Gd₂FeRh₅C₂ (P4/mbm, tetragonal); PBE+U; largest spin moment on one atom 6.910 μB
Sr2HfMnO6 (P4/mmm), -1.2% biaxial strain in the (001) plane; RPBE (remark: not the ground state); largest spin moment on one atom 2.709 μB
Cs₂MnS₂ (Ibam, orthorhombic); r²SCANh; largest spin moment on one atom 4.423 μB
MnZrO₃ (R3̄, rhombohedral), lattice fixed to that of MnTiO₃; PBEsol; largest spin moment on one atom 4.115 μB